Simulation summary

Crystal, Functional, Remark, Energy of reaction with all species adsorbed separately [eV]
elementary step SiH(CH₃)₃* + * → SiH(CH₃)₂* + CH₃* on Mo(110), optB88-vdW//rev-vdW-DF2, not checked against measurements, -1.51